r2SCAN gives the 197Au Mössbauer spectrum of Pd2PtAg2Au2 (C2/m) a quadrupole splitting (Au) of -0.55 mm/s, a field gradient Vzz (Au) of -5.20 ×10²¹ V/m² and a field gradient's asymmetry (Au) of 0.17.
r2SCAN predicts that Ir-193 Mossbauer data on As6IrNi (C2/m) has a quadrupole splitting (Ir) of -0.53 mm/s, a field gradient Vzz (Ir) of -3.19 ×10²¹ V/m² and a field gradient's asymmetry (Ir) of 0.71.
r2SCAN gives Ir-193 Mossbauer data on IrRhSe6 (P-1) a quadrupole splitting (Ir) of 1.28 mm/s, a field gradient Vzz (Ir) of 7.67 ×10²¹ V/m² and a field gradient's asymmetry (Ir) of 0.73.
r2SCAN gives Au-197 Mossbauer data on AuSiYb (Imm2) a quadrupole splitting (Au) of 3.82 mm/s, a field gradient Vzz (Au) of 35.9 ×10²¹ V/m² and a field gradient's asymmetry (Au) of 0.12.
r2SCAN predicts that Au-197 Mossbauer data on Au2Ge2SrY (P-3m1) has a quadrupole splitting (Au) of 3.34 mm/s, a field gradient Vzz (Au) of 31.5 ×10²¹ V/m² and a field gradient's asymmetry (Au) of 0.00.
r2SCAN gives the 193Ir Mössbauer spectrum of Ca2RhIrGe2 (Ibam) a quadrupole splitting (Ir) of 0.92 mm/s, a field gradient Vzz (Ir) of 5.82 ×10²¹ V/m² and a field gradient's asymmetry (Ir) of 0.39.
r2SCAN predicts that Ir-193 Mossbauer data on IrLa3Zn (Fmmm) has a quadrupole splitting (Ir) of 1.05 mm/s, a field gradient Vzz (Ir) of 6.74 ×10²¹ V/m² and a field gradient's asymmetry (Ir) of 0.23.
r2SCAN gives Au-197 Mossbauer data on AuO6RhTe (P-31c) a quadrupole splitting (Au) of 0.02 mm/s, a field gradient Vzz (Au) of 0.23 ×10²¹ V/m² and a field gradient's asymmetry (Au) of 0.00.
r2SCAN gives Au-197 Mossbauer data on AuGaLa2 (P4/mmm) a quadrupole splitting (Au) of 0.14 mm/s, a field gradient Vzz (Au) of 1.29 ×10²¹ V/m² and a field gradient's asymmetry (Au) of 0.00.
r2SCAN+rVV10 predicts that Au-197 Mossbauer data on Au2BiCa2 (P4/mbm) has a quadrupole splitting (Au) of 2.23 mm/s, a field gradient Vzz (Au) of 19.2 ×10²¹ V/m² and a field gradient's asymmetry (Au) of 0.78.
r2SCAN gives Ir-193 Mossbauer data on IrSbY2 (Amm2) a quadrupole splitting (Ir) of 3.84 mm/s, a field gradient Vzz (Ir) of 24.7 ×10²¹ V/m² and a field gradient's asymmetry (Ir) of 0.23.
r2SCAN gives Ir-193 Mossbauer data on IrNaO6Sr3 (R-3c) a quadrupole splitting (Ir) of 3.64 mm/s, a field gradient Vzz (Ir) of 23.6 ×10²¹ V/m² and a field gradient's asymmetry (Ir) of 0.13.
r2SCAN predicts that the 193Ir Mössbauer spectrum of CoNiIr (Imm2) has a quadrupole splitting (Ir) of -0.80 mm/s, a field gradient Vzz (Ir) of -5.07 ×10²¹ V/m² and a field gradient's asymmetry (Ir) of 0.38.
r2SCAN predicts that Ir-193 Mossbauer data on B4Ir4Sm (P42/n) has a quadrupole splitting (Ir) of 1.99 mm/s, a field gradient Vzz (Ir) of 11.2 ×10²¹ V/m² and a field gradient's asymmetry (Ir) of 0.99.
r2SCAN predicts that Au-197 Mossbauer data on Au2RhZn (P4/mmm) has a quadrupole splitting (Au) of 1.38 mm/s, a field gradient Vzz (Au) of 12.2 ×10²¹ V/m² and a field gradient's asymmetry (Au) of 0.63.
r2SCAN predicts that Au-197 Mossbauer data on AuZr2 (C2/m) has a quadrupole splitting (Au) of -2.33 mm/s, a field gradient Vzz (Au) of -20.4 ×10²¹ V/m² and a field gradient's asymmetry (Au) of 0.68.
r2SCAN gives Au-197 Mossbauer data on Au2In5Sc4 (P2/m) a quadrupole splitting (Au) of 2.43 mm/s, a field gradient Vzz (Au) of 20.5 ×10²¹ V/m² and a field gradient's asymmetry (Au) of 0.86.
r2SCAN gives Ir-193 Mossbauer data on AlIr2Mg (P4/mmm) a quadrupole splitting (Ir) of 0.10 mm/s, a field gradient Vzz (Ir) of 0.67 ×10²¹ V/m² and a field gradient's asymmetry (Ir) of 0.27.
r2SCAN gives the 193Ir Mössbauer spectrum of CaYIrO6 (P-31c) a quadrupole splitting (Ir) of 1.89 mm/s, a field gradient Vzz (Ir) of 12.2 ×10²¹ V/m² and a field gradient's asymmetry (Ir) of 0.00.
r2SCAN gives Au-197 Mossbauer data on AuPt2Sc4Zn (R-3m) a quadrupole splitting (Au) of 0.15 mm/s, a field gradient Vzz (Au) of 1.41 ×10²¹ V/m² and a field gradient's asymmetry (Au) of 0.00.
r2SCAN predicts that Au-197 Mossbauer data on AuIr2Ti3 (P4/mmm) has a quadrupole splitting (Au) of -0.38 mm/s, a field gradient Vzz (Au) of -3.63 ×10²¹ V/m² and a field gradient's asymmetry (Au) of 0.00.
r2SCAN predicts that Ir-193 Mossbauer data on AlIrZr2 (P21/m) has a quadrupole splitting (Ir) of 2.91 mm/s, a field gradient Vzz (Ir) of 18.7 ×10²¹ V/m² and a field gradient's asymmetry (Ir) of 0.24.
r2SCAN gives Au-197 Mossbauer data on AgAu2La4Pt (R-3m) a quadrupole splitting (Au) of 0.38 mm/s, a field gradient Vzz (Au) of 3.55 ×10²¹ V/m² and a field gradient's asymmetry (Au) of 0.00.
r2SCAN predicts that Ir-193 Mossbauer data on Hf3IrNi2 (Cmmm) has a quadrupole splitting (Ir) of -2.85 mm/s, a field gradient Vzz (Ir) of -16.6 ×10²¹ V/m² and a field gradient's asymmetry (Ir) of 0.86.
r2SCAN gives Ir-193 Mossbauer data on AgBIr (Fdd2) a quadrupole splitting (Ir) of 1.47 mm/s, a field gradient Vzz (Ir) of 9.50 ×10²¹ V/m² and a field gradient's asymmetry (Ir) of 0.14.
r2SCAN predicts that Au-197 Mossbauer data on AuMn2N (P21/m) has a quadrupole splitting (Au) of 0.74 mm/s, a field gradient Vzz (Au) of 6.78 ×10²¹ V/m² and a field gradient's asymmetry (Au) of 0.44.
r2SCAN predicts that Ir-193 Mossbauer data on Ga2IrMn2RhTi2 (P-4m2) has a quadrupole splitting (Ir) of -0.19 mm/s, a field gradient Vzz (Ir) of -1.25 ×10²¹ V/m² and a field gradient's asymmetry (Ir) of 0.00.
r2SCAN predicts that the 197Au Mössbauer spectrum of SrYAuSi3 (Fmmm) has a quadrupole splitting (Au) of 1.80 mm/s, a field gradient Vzz (Au) of 17.0 ×10²¹ V/m² and a field gradient's asymmetry (Au) of 0.04.
r2SCAN predicts that the 193Ir Mössbauer spectrum of Ti3IrO (I4/mcm) has a quadrupole splitting (Ir) of -0.60 mm/s, a field gradient Vzz (Ir) of -3.89 ×10²¹ V/m² and a field gradient's asymmetry (Ir) of 0.08.
r2SCAN gives Au-197 Mossbauer data on AuPdSc (Cmcm) a quadrupole splitting (Au) of -2.47 mm/s, a field gradient Vzz (Au) of -23.2 ×10²¹ V/m² and a field gradient's asymmetry (Au) of 0.05.
r2SCAN+rVV10 predicts that Au-197 Mossbauer data on AuRbTe (P63/mmc) has a quadrupole splitting (Au) of 4.26 mm/s, a field gradient Vzz (Au) of 40.1 ×10²¹ V/m² and a field gradient's asymmetry (Au) of 0.00.
r2SCAN predicts that Au-197 Mossbauer data on Au2CaSr (P4/mmm) has a quadrupole splitting (Au) of -0.21 mm/s, a field gradient Vzz (Au) of -2.02 ×10²¹ V/m² and a field gradient's asymmetry (Au) of 0.00.